DFT results

| formula | symmetry | case | functional | remark | surface energy [J/m²] |
|---|---|---|---|---|---|
| AlB2-type Ga2Ba | - | (11-22) surface | r²SCAN+rVV10 | - | 0.89 |
| Co4LaB | P6/mmm | (10-10) surface | r2SCAN | - | 1.69 |
| Al3Mn | P-6m2 | (10-10) surface | r2SCAN | - | 1.31 |
| ordered chalcopyrite SnZnP2 | - | (213) surface | r²SCAN+rVV10 | may be polar | 1.12 |
| Sc5Te4 | I4/m | (120) surface | r2SCAN | - | 0.45 |
| orthorhombic MoGe2 | - | (102) surface | r2SCAN | - | 1.62 |
| Nb3Al2 | I4/mmm | (107) surface | r2SCAN | - | 2.09 |
| In3ScS6 | R3 | (0001) surface | r2SCAN | - | 0.27 |
| GaDy3S6 | Cmc21 | (221) surface | r²SCAN+rVV10 | - | 0.76 |
| GaNiTa4 | P4/nbm | (112) surface, spin-paired calculation | r2SCAN | - | 2.75 |
| ordered AgInSe0.5S1.5 | C2 | (001) surface | r²SCAN+rVV10 | - | 0.52 |
| IrSr2O5 | Pna21 | (001) surface | r²SCAN+rVV10 | - | 0.84 |
| YTlS2 | R-3m | (0001) surface | r²SCAN+rVV10 | - | 0.32 |
| Al2MgGeN4 | I-42m | (111) surface | r2SCAN | may be polar | 2.65 |
| AgAsSe | Pnma | (100) surface | r2SCAN | - | 0.24 |
| Al4FeMn3 | P4/mmm | (001) surface | r2SCAN | - | 2.11 |
| Ga12IrSc4 | Im-3m | (100) surface | r2SCAN | - | 1.21 |
| NbCaO3 | Pnma | (001) surface | r2SCAN | - | 1.38 |
| LiRbO | Pnma | (001) surface | r2SCAN | - | 0.28 |
| Bi4PbTe7 | P-3m1 | (10-13) surface | r²SCAN+rVV10 | - | 0.46 |
| HgCu2GeTe2Se2 | C2 | (001) surface | r²SCAN+rVV10 | - | 0.49 |
| ordered Ge0.3125Si0.6875 | P1 | (15-1) surface | r2SCAN | may be polar | 1.58 |
| P4S10 | P-1 | (01-1) surface | r²SCAN+D4 | - | 0.10 |
| BaSeF | Cmce | (311) surface | r²SCAN+rVV10 | - | 0.50 |
| Hg3Cs2I8 | Cm | (100) surface | r2SCAN | - | 0.09 |
| SeI3 | C2/m | (401) surface | r²SCAN+rVV10 | - | 0.14 |
| Al3NiY10 | P63/mmc | (10-12) surface | r2SCAN | - | 1.18 |
| MoVTa | Imma | (103) surface | r2SCAN | - | 3.11 |
| InAuI4 | P21/m | (100) surface | r²SCAN+rVV10 | perhaps lowered by a distortion | 0.16 |
| sillenite-type TiBi12O20 | - | (110) surface | r2SCAN | - | 0.54 |
| double perovskite YNaCs2Cl6 | - | (111) surface | r²SCAN+rVV10 | - | 0.32 |
| P4Se5 | Pna21 | (012) surface | r²SCAN+D4 | - | 0.19 |